First-principles data

rev-vdW-DF2 predicts that the band of the Si-O stretch of OH bonded to Si (mixed with the bend of OH bonded to Si; motion of the slab's own bonds; 6 modes per cell) at the reacting site after the step O-SiMe3* + [AlMe2(OiPr)]2 → O-Al2Me3(OiPr)2* + SiMe4 (earlier: SiMe3(NMe2) binds at O-H and loses NMe2 as HNMe2) on hydroxylated (101) face of α-cristobalite SiO2 with 4.9 OH nm⁻² present as single silanols (in-plane cell area of 1.6 nm²) (remark: the product may have lower forms) has a mean length of the stretching bonds of 1.642 Å.